ordered ZnS0.5Se0.5 (P3m1, no. 156) (+1% equibiaxial strain in (0001)) was studied in GW (G0W0@PBE), where its computed electronic band gap equals 2.42 eV.

WPb3O5BrCl (Cmcm, no. 63) (-1% equibiaxial strain in (010)) was studied in PBE, where its computed electronic band gap equals 2.47 eV.